With r²SCAN, we obtain for Bi3HfNbO9 in P2_1 a volume per atom of 14 Å³ per atom.